{"compound": "gaseous IrCl2⁻", "system": "triplet, anion of: iridium dichloride", "method": "ωB97X-D3(BJ)", "E_ZPE [eV]": 0.053}
{"compound": "rock salt GaN", "system": "at zero stress", "method": "HSE06 on r2SCAN+rVV10 geometries", "remark": "the same calculation in r2SCAN+rVV10 missed its lab check", "energy relative to the wurtzite phase [meV per formula unit]": 955.1}
{"compound": "amorphous InGaZnO4 bearing 6.9 OH groups per square nanometer", "system": "C atom (bonded to 3 H and N; one of 10 alike) of intact adsorbed Ta(NMe2)5, adsorbate coverage of 0.86 per nm²", "method": "PBEsol ΔSCF on r2SCAN+rVV10 geometries", "remark": "not checked against measurements; one small patch, and a learned potential made the glass; the surface is metastable, as it has a lower form; at best metastable, as a reacted form is lower", "core-level C 1s binding-energy shift (relative to C bonded to 3 H and N in gaseous Ta(NMe2)5) [eV]": -1.12}
{"compound": "clean Cu(100)", "system": "ordered monolayer of the carboxylic acid C13H26O2 (R-COOH → RCOO* + ½ H2, R = dodecyl), grafting density 3.94 molecules/nm², 1 per simulation cell", "method": "optB88-vdW on rev-vdW-DF2 geometries", "remark": "this kind of calculation missed its lab check; such changes were mostly too negative; noisy by about 0.05 eV", "work function change upon coating [eV]": -0.85}
{"compound": "germanium-I", "system": "substitutional O (O_Ge), q = -2, O relaxed into a vacancy–O_i-like complex, phonon–electron scattering omitted, n_def = 1 × 10^20 cm^-3", "method": "PBEsol (partly with r2SCAN force constants) + T-matrix and Boltzmann transport", "remark": "the same calculation in r2SCAN missed its lab check on dopants that give free carriers; rough, as its electronic state depends on the k-points; the host's gap nearly or wholly closes in this functional; rough, as it relaxed to another structure than r2SCAN's; that move may be an artifact of one k-point; rough, as its distortion may be an artifact of one k-point", "mean phonon relaxation rate due to defect scattering at 0.5 THz [ns⁻¹]": 0.76, "mean phonon relaxation rate due to defect scattering at 1 THz [ns⁻¹]": 100, "mean phonon relaxation rate due to defect scattering at 1.5 THz [ns⁻¹]": 67, "mean phonon relaxation rate due to defect scattering at 2 THz [ns⁻¹]": 110, "mean phonon relaxation rate due to defect scattering at 3 THz [ns⁻¹]": 91, "mean phonon relaxation rate due to defect scattering at 4 THz [ns⁻¹]": 52}
{"compound": "compacted amorphous SiO2", "system": "one Ne atom, transition-state structure in the ring of 7 Si and 7 O forming one cell's limiting constriction, whose centre lies 2.06 Å from the nearest atom of the undistorted network, shortest contact 2.30 Å from guest Ne to host O", "method": "r2SCAN+rVV10", "remark": "the glass is a bond-switching model", "QTAIM charge of Ne [e]": -0.04, "max. atomic displ. (host atoms) [Å]": 0.31, "glass deformation energy E_def [eV]": 0.29}
{"compound": "first transition state (TS1) along the pathway by which H3PO4 breaks the Si–N bond of Si(NH2)3-N(CH3)2 (a cluster representing SiCN) in water", "system": "3 further explicit waters, etchant at 1 mol/L, associative path; at this point: Si-O forms and H transfer", "method": "ωB97M-V/SMD//B3LYP-D4", "Si-N Wiberg bond order (bond to the leaving group)": 0.51, "IAO charge on the central Si atom [e]": 1.73, "IAO charge on the leaving N [e]": -0.48, "Wiberg bond index (WBI) for the incipient Si–O bond": 0.14}
{"compound": "Si(001)-(2×1):Cl at an in-plane strain of −1.5%", "system": "reaction C (second layer) + Si (top layer) → C (top layer) + Si (second layer) (direct exchange between the top two layers; the two bonded atoms swap places directly, with no adatom or vacancy to help), 2.29 nm² surface cell", "method": "RPBE//r2SCAN+rVV10", "remark": "not checked against measurements", "ΔrE [eV]": 1.30}
{"compound": "a-InGaO (In:Ga = 1:1)", "system": "O atom (bonded to 2 In and 1 Ga; 2.73 Å from the defect) at an O vacancy holding one H (charge -1; as H on metal; the missing O was bonded to 4 In; nearest metals In at 2.1 Å, In at 2.3 Å, In at 2.3 Å, In at 2.6 Å and Ga at 3.1 Å)", "method": "LAK on r2SCAN geometries", "remark": "such values missed their lab check; a learned potential made the glass; it may ionize in a larger cell; metals trap two of the electrons, and in HSE06 such forms are almost never as stable as charge +1", "¹⁷O quadrupolar coupling constant C_Q [MHz]": 5.53}
{"compound": "sub-stoichiometric tetragonal Hf0.75Zr0.25O2 (P42/nmc) with 4.69% uncompensated vacancies on O sites", "system": "fully relaxed, single Hf24Zr8O61 SQS", "method": "r2SCAN+rVV10", "remark": "not checked against measurements", "shortest pseudocubic lattice parameter [Å]": 5.045, "second-longest pseudocubic lattice parameter [Å]": 5.051, "longest cell edge in the pseudocubic setting [Å]": 5.164}
{"compound": "organosilicate glass (SiCOH) with two methyl groups to three Si (modelled as Si27C18O45H54)", "system": "reaction Si-O + HCl → Si-Cl + H-O of one molecule with one Si-O bond, at one 1.64 Å bond picked for a low product, with the attacked Si bonded to 3 O and 1 C, and the leaving O to 2 Si at an angle of 140° to the bond", "method": "PBE0-D3(BJ) on r2SCAN+rVV10 geometries", "remark": "the glass is a bond-switching model", "theoretical band gap at Γ of the host cell before the molecule is added [eV]": 7.88, "theoretical Γ-point band gap of the supercell in the pre-reaction complex [eV]": 7.92, "theoretical transition-state band gap at Γ [eV]": 7.29, "theoretical Γ-point band gap of the product supercell [eV]": 8.00}
{"compound": "MgHg2", "space_group": "#139", "system": "geometry optimized at the r²SCAN level", "method": "HSE06 + Boltzmann transport with a constant relaxation time", "remark": "the same calculation in r2SCAN missed its lab check on Hall coefficients for a constant mean free path; a component's sign depends on the scattering that is assumed", "ordinary Hall coefficient for B ∥ a and ωcτ ≪ 1 at 295 K (RH < 0 for electrons) [×10⁻¹⁰ m³/C]": -0.788, "RH (ordinary, B → 0, B ∥ c, T = 295 K, negative if electron-like) [×10⁻¹⁰ m³/C]": -2.58, "direction-averaged initial slope dρ_H/dB of the ordinary Hall resistivity at 295 K (negative if electron-like) [×10⁻¹⁰ m³/C]": -1.39}
{"compound": "reaction MoCp(CO)* → Mo(CO)* + (Cp)* on Mo(111)", "method": "optB88-vdW//rev-vdW-DF2", "remark": "this method puts whole depositions too far uphill", "ΔEr (each adsorbed species calculated separately) [eV]": 0.17}
{"compound": "aqueous Si(OH)3-CH2CH2SiH3", "system": "before any attack on the bond shown by the dash", "method": "ωB97M-V/SMD//B3LYP-D4", "Si-C Wiberg bond order (bond to the leaving group)": 0.76, "IAO charge on the central Si atom [e]": 1.86, "IAO charge on the leaving C [e]": -0.75, "HOMO energy [eV]": -9.964, "E_LUMO (possibly a diffuse state) [eV]": 0.711}
{"compound": "TiO2 (rutile)", "system": "(101) film clamped to the lattice of SnO2, space group Pc, the ideal rutile cell's axes", "method": "DFT-LDA", "remark": "the same calculation in PBEsol on the r2SCAN+rVV10 structure missed its lab check", "aa component of the electronic dielectric tensor": 6.59, "electronic dielectric constant ε∞ along b": 6.60, "optical-frequency dielectric constant for E ∥ c": 8.25}
{"compound": "perovskite phase of SrTiO3", "system": "(111) film clamped to the lattice of SrVO3, space group P-1, pseudocubic axes a ≤ b ≤ c", "method": "PBEsol on r2SCAN+rVV10 geometries", "remark": "this method missed its lab check", "aa component of the electronic dielectric tensor": 6.29, "electronic dielectric constant ε∞ along b": 6.29, "optical-frequency dielectric constant for E ∥ c": 6.29}